{"formula": "Tm19S24", "sg": "C2/m", "xc": "r2SCAN meta-GGA", "density [g/cm³]": 6.91, "energy above competing phases [meV/atom]": 23, "states at Fermi level [per eV per atom]": 0.18}